First-principles data

When a Zn atom (with a share of the trapped electrons; neighbours O at 1.93 and 1.97 Å; nearest metal Ga at 2.34 Å; 1.66 Å from the defect) at an O vacancy (charge 0; the missing O was bonded to 2 Ga and 3 Zn; nearest metals Zn at 1.7 Å, Ga at 1.7 Å, Ga at 2.3 Å, Zn at 2.4 Å and Zn at 2.5 Å) in amorphous InGaZnO4 of low density (5.53 g/cm³) is calculated with r2SCAN meta-GGA (remark: not checked against measurements; a learned potential made the glass; with the core hole its sign may differ), the initial-state Zn 1s binding-energy shift (relative to its element's mean in the defect-free film) is 1.28 eV and the initial-state Zn 1s binding-energy shift (relative to the same atom without the defect) is 0.89 eV.